First-principles data

Ru₄Ir in P3̄m1, Mn replacing Ru (Mn_Ru) (site 3 of 4), dopant: Mn, 4.17% | DFT (PBE) | a: 2.723 angstrom | c lattice constant: 21.55 angstrom | mean dopant-site bond length (CN = 12): 2.664 angstrom | change in cell volume per atom: -0.582 %